First-principles data

PtNiSi4 [No. 166] by GGA-PBE => density of states N(E) averaged over approximately E_F ± 0.2 eV 0.335 states/eV per atom